DFT results

DD-r²SCAN gives phosphorus replacing oxygen (P(O)) in InGaZnO4 (IGZO) (#10) (with its cations ordered, on the O site with 2 Ga + 2 Zn neighbours at a mean 2.03 Å, net spin 1 μB at charge 0 and 0 μB at charge -1, in a metastable form at charge -1) (remark: one charge is never the lowest (negative U); such values missed their lab check) a PL FWHM (0 K, hole capture, initial charge -1) of 0.41 eV.
PBEsol predicts that MoSi2 (molybdenum disilicide) (#139) (C11b structure, in tension along [110], other stresses relaxed) (remark: past the first instability in r2SCAN) has a true tensile stress at 27.5% strain of 40.4 GPa.
HSE06 ΔSCF on r²SCAN geometries gives a substitutional zinc impurity (Zn(Ge)) in diamond-cubic germanium (#227) (at the measured lattice, charge -2, atom: Ge with 1 Zn at 2.38 Å and 3 Ge at 2.44 Å, 2.4 Å from the defect) (remark: such values missed their lab check; one k-point can split like atoms by about 0.3 eV) a Ge 2p binding energy shift with respect to the pristine bulk of -0.98 eV.
r²SCAN gives the Σ41 (540)[001] symmetric tilt grain boundary in fcc Al (remark: this method missed its lab check) a grain boundary energy (γ_gb) of 0.469 J m-2 and a V_xs/A of 0.29 angstrom.
r²SCAN-D4//PBE0-D3(BJ) predicts that the gas-phase reaction WHF4 → WF3 + HF (remark: not checked against measurements) has a heat of reaction at 298 K (ΔH, negative if exothermic) of 214.4 kJ/mol.
ωB97M-V/C-PCM//B3LYP-D4 gives H3O⁺-assisted Si–O bond scission by HF in the gallium silicate cluster Si(OH)3-OGa(OH)2(H2O) in water (3 further explicit waters, etchant at 1 mol/L, its parts already together, associative path) (remark: this method missed its lab check; the metal has fewer neighbors than in many solids, so may react far more easily than its film; the metal may hold too few waters; forms with a further bridge, which can be much lower, were left out) a Gibbs free energy barrier at 25 °C (largest rise from the reactants or any preceding minimum) of 59.4 kJ/mol and a common logarithm of the transition-state theory (TST) rate per bond per second with 1 molar pre-associated etchant at 25 °C of 2.4.
LAK on r²SCAN geometries gives an O atom (bonded to 1 In, 1 Ga and 1 Zn at 1.83 to 2.11 Å) in non-crystalline In–Ga–Zn oxide with [In]:[Ga]:[Zn] = 1:3:6 (defect-free, quenched sample 3) (remark: such values missed their lab check; a learned potential made the glass) a ¹⁷O C_Q of 4.73 MHz.
LDA predicts that a 4-layer stack of InSe in AbbA BccB AbbA BccB stacking (sites lettered from the bottom, anions in capitals, in an applied vertical field D/ε0, positive upward, atoms held fixed) (remark: not checked against measurements) has an area-normalized OOP electronic polarizability over ε_0 (slope of the potential step ΔV vs. applied field) of 29.34 angstrom.
rev-vdW-DF2//r²SCAN+rVV10 gives the reaction Mo(C6H6)2 → Mo(C6H6)* + C6H6* on bare Co(0001) slab (0.84 nm² cell) (remark: r2SCAN+rVV10 missed its lab check on barriers; a higher saddle may lie on the way; crowded by its periodic images; the adsorbed molecule has a nearly broken bond; the saddle covers only part of the step) an activation barrier relative to the adsorbed state of 1.05 eV.
HSE06 ΔSCF on r²SCAN geometries predicts that a Ga atom (neighbours O at 1.83, 1.84 and 1.87 Å; H at 1.57 Å; nearest metal Ga at 2.87 Å; 1.57 Å from the defect) at interstitial H (charge -1; as H on metal; nearest metals Ga at 1.6 Å, Ga at 1.9 Å, Ga at 2.8 Å, Ga at 2.9 Å and Ga at 2.9 Å) in Ga2O3 in the amorphous phase (remark: not checked against measurements; a learned potential made the glass; usually not the lowest form at this charge; without the cell's charged background, about 0.2 eV higher per unit of positive charge) has a core-electron binding energy shift ΔCEBE of Ga 2p from the Ga mean in the defect-free film of -0.15 eV.
r²SCAN + Boltzmann transport with a constant mean free path gives BaPd2Sb2 (I4/mmm) (r2SCAN structure) (remark: this method missed its lab check; without dispersion, so weakly bound layers or chains may lie too far apart; the bands' parts of the mean Hall coefficient nearly cancel, so unequal scattering could change even its sign) an ordinary low-field Hall coefficient R_H for B ∥ a at 295 K (negative for electrons) of 1.01 ×10⁻¹⁰ m³/C, a low-field ordinary Hall coefficient R_H at 295 K for B ∥ c of -0.877 ×10⁻¹⁰ m³/C and a direction-averaged ordinary low-field Hall coefficient R_H at 295 K (negative for electrons) of 0.381 ×10⁻¹⁰ m³/C.
ωB97M-V//ωB97X-D3(BJ) gives the gas-phase dissociative electron attachment e⁻ + SeH(OtBu) → SeH⁻ + OtBu (remark: not checked against measurements) a minimum energy thermochemically required for the reaction at 0 K of 0.08 eV.
harmonic transition-state theory on r²SCAN+rVV10//rev-vdW-DF2 gives CCH2CHC(ads) → CCHCHC(ads) + H(ads) on the Ir(111) surface (remark: the same calculation in rev-vdW-DF2 missed its lab check on barriers) a log10 of the rate constant of the forward reaction in s⁻¹ at 200 °C of 6.4, a log10 of the rate constant of the forward reaction in s⁻¹ at 300 °C of 7.6, a log10 of the rate constant of the forward reaction in s⁻¹ at 400 °C of 8.4 and a base-10 logarithm of the per-site reverse rate constant in s⁻¹ at 300 °C and unit coverages of 4.3.
rev-vdW-DF2 gives the band of the Mo-N stretch of NH2 bonded to Mo (one mode per cell) at the reacting site after the step N-MoF5* + NH3 → N-MoF4(NH2)* + HF (earlier: MoF6 binds at N-H and loses F as HF; one surface proton had also moved) on β-Si3N4(0001) with 6.0 NH2 and 6.0 NH per nm² (1.5 nm² cell) (remark: such values missed their lab check in r2SCAN+rVV10; the product may have lower forms; less sure, as it couples to atoms that were held) a harmonic vibrational wavenumber ν̃ of 669 cm-1.
r²SCAN+rVV10 + harmonic transition-state theory on rescaled r²SCAN geometries and vibrations predicts that migration of the nitrogen interstitial in Hf (hafnium) (#194) (in the fastest direction, nearly isotropic, under 1 bar of N2, as if the solution stayed dilute and no compound formed) (remark: the same calculation in r2SCAN missed its lab check on diffusivities; beyond the dilute limit, so only a formal value) has a log₁₀[Φ/(atoms m⁻¹ s⁻¹)] at 100 °C of 39.7, a log₁₀[Φ/(atoms m⁻¹ s⁻¹)] at 400 °C of 30.1 and a log₁₀[Φ/(atoms m⁻¹ s⁻¹)] at 800 °C of 25.7.
scalar-relativistic PBE0 gives the silicon–argon neutral-atom pair in isolation (lowest electronic state found, head-on collision, by centre-of-mass energy) (remark: not checked against measurements) a minimum approach distance at an energy of 1 eV of 2.071 angstrom, a minimum approach distance at an energy of 3 eV of 1.799 angstrom, a minimum approach distance at an energy of 10 eV of 1.500 angstrom, a minimum approach distance at an energy of 30 eV of 1.236 angstrom, a minimum approach distance at an energy of 100 eV of 0.941 angstrom and a minimum approach distance at an energy of 300 eV of 0.651 angstrom.